NiInGaF6 (space group P312), at 300 K by r²SCAN+U → third-order force as a percentage of the second-order force for classical thermal displacements 20, 4ph percentage of the scattering rate of heat-carrying modes 29, percentage of lattice thermal conductivity from wave-like tunnelling 22